| Crystal | Space group | System | Theory | Remark | Result |
|---|---|---|---|---|---|
| alpha-aluminium oxide | - | Mg_{Al}-H_{i}, net spin 1 μB at charge +1 and 0 μB at charge 0, in a metastable form at charge +1 | DD-r²SCAN | one charge is never the lowest (negative U); such values missed their lab check | accepting-mode phonon energy ħΩ for charge state +1, along the +1/0 configuration coordinate 54 meV; E(q = 0, Req of q = +1) − E(q = 0, Req of q = 0) 1.89 eV; Huang-Rhys parameter for charge state 0, from the relaxed geometry of charge state +1 28; accepting-mode phonon energy ħΩ for charge state 0, along the +1/0 configuration coordinate 60 meV; 0 K emission peak width (FWHM) for capture of a CBM electron by the +1 charge state 0.82 eV |
| the reaction Zr(CH3)2* → Zr(CH3)* + CH3* on Al-terminated D023-ZrAl3(110) | - | - | rev-vdW-DF2 | this method puts whole depositions too far uphill | ΔE of reaction with adsorbates at infinite separation 0.49 eV |
| monoclinic HfO2(001) hydroxylated to 7.6 bridging OH/nm² | - | reaction O-H* + SiH(NMe2)3 → O-SiH(NMe2)2* + HNMe2 (first ligand exchange), 1.06 nm² cell | RPBE//r²SCAN+rVV10 | r2SCAN+rVV10 missed its lab check on barriers | E_act (adsorbed reactants → TS) 0.64 eV; ETS relative to the separated reactants 1.28 eV; ΔE‡_rev (adsorbed products → TS) -0.02 eV |
| gallium(III) arsenide (GaAs) | F-43m | Mn_Ga at the Ga core of the vacancy-type Frank partial dislocation, Burgers vector 1/3⟨111⟩, line along ⟨110⟩, fault plane (111), lowest core structure found, one defect per 16.0 Å of line | HSE06 on r²SCAN geometries | not checked against measurements; includes the potential of a charged line, which depends on the cell | Fermi level above the bulk VBM at which the defect at the core changes between charge states +1 and 0 0.28 eV; Fermi level above the bulk VBM at which the defect at the core changes between charge states 0 and -1 0.30 eV |
| dissociation of adsorbed CH3CH2CH2 into adsorbed CH3CH2CH and H on the Si/Ti-terminated Ti5Si3(0001) surface | - | - | rev-vdW-DF2 | not checked against measurements; the program warned about an electronic state | ΔE of reaction with adsorbates at infinite separation -0.74 eV |
| 4H-silicon carbide | - | Cl_{C} center, 4H polytype, hexagonal (h) C site, neutral, 1 unpaired electron | DFT-PBEsol | from a small supercell, whose images affect the defect strongly | nearest-neighbor Cl–Si distance (2 Si atoms) 2.22 angstrom; harmonic chlorine–silicon stretch constant for the 2 closest silicon atoms 3.9 eV/Å²; separation between chlorine and its 3rd closest neighbouring silicon atom 2.47 angstrom; Cl–Si stretching force constant for the 3rd nearest Si atom 1.1 eV/Å²; separation between chlorine and its 4th closest neighboring silicon atom 2.54 angstrom; spring constant along the line from chlorine to the 4th closest silicon atom 1.0 eV/Å² |
| zinc interstitial in amorphous Zr2Al2O7 | - | charge +2, Fermi level at mid-gap, mean over cells' lowest sites | HSE06 on r²SCAN geometries | not checked against measurements; a learned potential made the glass | E_sol (ref. free Zn atom) -1.66 eV |
| MFM capacitor at V = 0 (film: Pca21 HfO2 (001), both electrodes: ZrB2 (0001) with B termination) | - | 8 cation planes thick, AlB2-type ZrB2 strained to fit the film, abrupt single-domain model, polarization counted from cubic fluorite | PBEsol on r²SCAN+rVV10 geometries | the same calculation in HSE06 missed its lab check | n-type Schottky barrier with polarisation pointing towards the interface 3.12 eV; hole Schottky barrier height with polarization pointing toward the interface 1.38 eV |